{"formula": "germanium-antimony-tellurium-selenium glass (13 at.% Ge, 35 at.% Sb, 25 at.% Te and 27 at.% Se)", "xc": "r²SCAN+rVV10", "remark": "a learned potential made the glass; this method failed its lab check; its conductivities tend to be low", "diffuson thermal conductivity (Allen-Feldman) at 300 K [W/mK]": 0.158, "thermal diffusivity (300 K) [mm²/s]": 0.124}
{"formula": "amorphous Ti–Zr–O (28 at.% Ti, 5.3 at.% Zr and 66.7 at.% O)", "xc": "r²SCAN+rVV10", "remark": "a learned potential made the glass; this method failed its lab check; its conductivities tend to be low", "diffuson thermal conductivity (Allen-Feldman) at 300 K [W/mK]": 1.21, "thermal diffusivity (300 K) [mm²/s]": 0.449}